Computed values

DFT (PBEsol) gives Ti diffusion along the coincidence interface of Rh(111) with Al-terminated α-Al2O3(0001) (matched at 3:1 surface cells, rotated by 30°, Al2O3 strained by -2.2% and -2.2%) (remark: the same calculation in r2SCAN missed its lab check; an idealized interface; the cell's two interfaces act on each other across the thin layer) an excess energy of Ti on a substitutional site over the most favorable Ti configuration there of 0.00 eV.